Formula & Theory & d$_{min}$(Al–Pt), adsorbate Al to surface Pt [Å] & d$_{min}$(H–Pt), adsorbate H to surface Pt [Å] & max. Al-H bond length (adsorbate) [Å] \\
\hline
AlH$_3$_ads on platinum (111) & rev-vdW-DF2 & 2.41 & 1.63 & 1.96 \\